Task: estimate the r²SCAN result for fcc Cu Σ5 (310)[001] symmetric tilt grain boundary with P segregant (replacing Cu, 1.24 solute atoms per nm²).
Answer: shortest P-Cu distance 2.23 Å, Bader charge of the P solute -0.57 e and expansion normal to the boundary, relative to the clean one 0.02 Å

Q: What does r²SCAN give for P interstitial migration in CuAl2 (copper dialuminide) (I4/mcm) (highest TS for 3D diffusion, P coordination: 3 Cu + 3 Al, off-lattice host Al)?
A: The shortest P-Cu distance is 2.20 Å, the shortest P-Al distance is 2.23 Å, the distance of P from the nearest ideal Al site (a vacated one) is 0.78 Å and the length of P's hop is 2.99 Å.